First-principles data

At the HSE06 level, 1:2 ordered perovskite barium magnesium tantalum oxide shows a formation energy from the elements of -3.1 eV/atom.

At the r²SCAN+D3(BJ) level, pyrite-type MgSe2 (Pa-3) shows a formation energy from the elements of -1.0 eV/atom.

According to r2SCAN, tetragonal CrTi8 (I4/mmm) has a formation energy from the elements of 0.1 eV/atom.

According to PET-OMat-S (machine-learned potential), Co2BiAsS2 (P21) has a formation energy from the elements of -0.3 eV/atom.